Simulation summary

compound, symmetry, theory, Poisson's ratio (Voigt–Reuss–Hill average), longitudinal sound velocity v_l (polycrystalline) [km/s], polycrystalline transverse sound velocity [km/s], Debye temperature from elastic constants [K]
cubic calcium scandate, Fd-3m, PBEsol, 0.342, 7.761, 3.803, 539.3
monoclinic Pt2CoNi, C2/m, PBEsol, 0.298, 5.060, 2.716, 383.6